[DFT (PBEsol)] Co3Si (space group #63): cell volume per atom = 10.3 Å^3/atom
[BLYP] GeSi5 (space group #187), neutral Si on the Ge site (Si(Ge)), 48-atom cell, Si-rich (remark: doubtful: it includes the strain energy of another functional's geometry): energy of formation = 0.25 eV
[DFT-LDA] RbKZn2P2 (space group #164): hole eff. mass (directional harmonic avg.) = 0.170 m_0
[r²SCAN+rVV10] Rb2MgZn2Se4 (space group #12), (010) surface, 8.0 Å film: EA = 2.70 eV